First-principles data

DFT-r2SCAN run on NaCl-type yttrium monoselenide finished: elastic modulus c11 = 206 GPa, elastic modulus c12 = 23.8 GPa, elastic modulus c44 = 16.2 GPa
DFT-r2SCAN run on Er4(Te4O10)(SO4)4 (P-1) finished: elastic modulus c11 = 66.7 GPa, elastic modulus c12 = 36.0 GPa, elastic modulus c13 = -10.3 GPa, elastic modulus c22 = 72.6 GPa, elastic modulus c23 = 1.9 GPa, elastic modulus c33 = 86.2 GPa
r2SCAN+U run on Ca2TiNbO6 (P2_1/m) finished: elastic modulus c11 = 260 GPa, elastic modulus c12 = 95.9 GPa, elastic modulus c13 = 123 GPa, elastic modulus c22 = 334 GPa, elastic modulus c23 = 99.9 GPa, elastic modulus c33 = 271 GPa
DFT-r2SCAN run on Zn2O(SO4) (C2/m) finished: elastic modulus c44 = 27.5 GPa, elastic modulus c55 = 29.9 GPa, elastic modulus c66 = 30.5 GPa, elastic modulus c15 = 12.7 GPa, elastic modulus c25 = 39.9 GPa, elastic modulus c35 = 33.9 GPa
r2SCAN+rVV10 run on MnW2Se2S4 (Pc) finished: elastic modulus c11 = 44.7 GPa, elastic modulus c12 = 10.9 GPa, elastic modulus c13 = 12.9 GPa, elastic modulus c22 = 195 GPa, elastic modulus c23 = 48.2 GPa, elastic modulus c33 = 194 GPa
DFT-r2SCAN run on CaPdPb (Pnma) finished: elastic modulus c44 = 26.6 GPa, elastic modulus c55 = 14.9 GPa, elastic modulus c66 = 19.1 GPa
DFT-r2SCAN run on La4S7 (I-42m) finished: elastic modulus c11 = 127 GPa, elastic modulus c12 = 60.2 GPa, elastic modulus c13 = 48.2 GPa, elastic modulus c33 = 138 GPa, elastic modulus c44 = 37.4 GPa, elastic modulus c66 = 46.4 GPa
r2SCAN+U run on MnFe2(PO4)3 (C2/c) finished: elastic modulus c46 = 9.6 GPa
r2SCAN+rVV10 run on scandium oxychloride (ScOCl) (Pmmn) finished: elastic modulus c44 = 10.6 GPa, elastic modulus c55 = 15.0 GPa, elastic modulus c66 = 62.0 GPa
DFT-r2SCAN run on Zr4CoCu (P4/mcc) finished: elastic modulus c11 = 149 GPa, elastic modulus c12 = 132 GPa, elastic modulus c13 = 80.9 GPa, elastic modulus c33 = 145 GPa, elastic modulus c44 = 22.3 GPa, elastic modulus c66 = 7.3 GPa
DFT-r2SCAN run on Ba4Al5 (P6_3/mmc) finished: elastic modulus c11 = 65.0 GPa, elastic modulus c12 = 10.0 GPa, elastic modulus c13 = 14.3 GPa, elastic modulus c33 = 56.4 GPa, elastic modulus c44 = 18.6 GPa
DFT-r2SCAN run on ZrMoC2 (R-3m) finished: elastic modulus c11 = 540 GPa, elastic modulus c12 = 155 GPa, elastic modulus c13 = 167 GPa, elastic modulus c33 = 541 GPa, elastic modulus c44 = 223 GPa, elastic modulus c14 = 34.4 GPa
DFT-r2SCAN run on BaSrSi4O4N4 (P1) finished: elastic modulus c11 = 197 GPa, elastic modulus c12 = 72.0 GPa, elastic modulus c13 = 63.8 GPa, elastic modulus c22 = 236 GPa, elastic modulus c23 = 28.3 GPa, elastic modulus c33 = 238 GPa
DFT-r2SCAN run on Y2IrSn2 (C2/m) finished: elastic modulus c11 = 162 GPa, elastic modulus c12 = 54.8 GPa, elastic modulus c13 = 53.8 GPa, elastic modulus c22 = 150 GPa, elastic modulus c23 = 77.5 GPa, elastic modulus c33 = 134 GPa
DFT-r2SCAN run on Y2MoSiO8 (I-4) (remark: elastically unstable) finished: elastic modulus c11 = 246 GPa, elastic modulus c12 = 173 GPa, elastic modulus c13 = 100 GPa, elastic modulus c33 = 246 GPa, elastic modulus c44 = 24.9 GPa, elastic modulus c66 = 49.9 GPa
DFT-r2SCAN run on TaCrB3 (Cmcm) finished: elastic modulus c44 = 240 GPa, elastic modulus c55 = 255 GPa, elastic modulus c66 = 231 GPa
DFT-r2SCAN run on ThGa (Pnma) finished: elastic modulus c44 = 38.9 GPa, elastic modulus c55 = 41.1 GPa, elastic modulus c66 = 71.4 GPa
DFT-r2SCAN run on Mn4Ga11 (P-1) finished: elastic modulus c24 = 4.8 GPa, elastic modulus c25 = 4.6 GPa, elastic modulus c26 = 0.8 GPa, elastic modulus c34 = 8.2 GPa, elastic modulus c35 = 8.4 GPa, elastic modulus c36 = 0.3 GPa
DFT-r2SCAN run on Sr2Ag3Sn2 (C2/m) finished: elastic modulus c11 = 75.0 GPa, elastic modulus c12 = 32.1 GPa, elastic modulus c13 = 20.6 GPa, elastic modulus c22 = 88.3 GPa, elastic modulus c23 = 29.6 GPa, elastic modulus c33 = 70.6 GPa
DFT-r2SCAN run on LaHfSbO6 (P312) finished: elastic modulus c11 = 263 GPa, elastic modulus c12 = 130 GPa, elastic modulus c13 = 94.6 GPa, elastic modulus c33 = 153 GPa, elastic modulus c44 = 57.8 GPa, elastic modulus c15 = 19.7 GPa
DFT-r2SCAN run on Y6GeP2S3 (C2/m) finished: elastic modulus c11 = 193 GPa, elastic modulus c12 = 32.5 GPa, elastic modulus c13 = 33.5 GPa, elastic modulus c22 = 165 GPa, elastic modulus c23 = 68.5 GPa, elastic modulus c33 = 159 GPa
DFT-r2SCAN run on SrCuGa3 (Cmcm) finished: elastic modulus c44 = 43.5 GPa, elastic modulus c55 = 51.4 GPa, elastic modulus c66 = 47.3 GPa
r2SCAN+rVV10 run on cryolite-type sodium yttrium chloride finished: elastic modulus c11 = 34.6 GPa, elastic modulus c12 = 19.4 GPa, elastic modulus c13 = 14.4 GPa, elastic modulus c22 = 53.0 GPa, elastic modulus c23 = 16.3 GPa, elastic modulus c33 = 40.9 GPa
DFT-r2SCAN run on K4Na2TeO6 (P2_1/c) finished: elastic modulus c11 = 91.9 GPa, elastic modulus c12 = 33.3 GPa, elastic modulus c13 = 36.8 GPa, elastic modulus c22 = 69.6 GPa, elastic modulus c23 = 44.9 GPa, elastic modulus c33 = 118 GPa